DFT results

Rb₂MnF₅ (P4/mmm, #123)
functional: r2SCAN+U
hole effective mass along the c axis: 1.0 m0

HoPtGe (Pnma, #62)
functional: DFT (r2SCAN)
EFG tensor eigenvalue Vzz for Ge: 6.85 ×10²¹ V/m²
ηQ(Ge): 0.13
modulus of the germanium nuclear quadrupole coupling e²Qq/h: 32.5 MHz
maximum germanium nuclear quadrupole resonance (NQR) frequency: 5.40 MHz